Simulation summary

r2SCAN + spin-orbit coupling gives Cs2CrI2Cl2 (Cmce) a Cr orbital moment for magnetization along the b axis of 0.008 μ_B, an I orbital moment for magnetization along the b axis of 0.012 μ_B, a local orbital moment on Cr for spin quantisation along the c axis of 0.008 μ_B and a local orbital moment on I for spin quantisation along the c axis of 0.012 μ_B.
r2SCAN + spin-orbit coupling gives MnRh2Ir5 (I4/mmm) a local orbital moment on Rh for spin quantisation along the c axis of -0.007 μ_B and a m_orb(Rh) for M ∥ a of -0.002 μ_B.